PET-OMat-S (machine-learned potential) gives BaSrZnAs2 (P3m1) a C44 of 23.68 GPa.
PBEsol predicts that a thin film exposing the (11-20) face of scandium diboride (ScB2) (t ≈ 8 Å, outermost Sc atoms replaced with Mg) (remark: doubtful) has a density of states within about 0.2 eV of the Fermi energy of 0.388 states/eV per atom.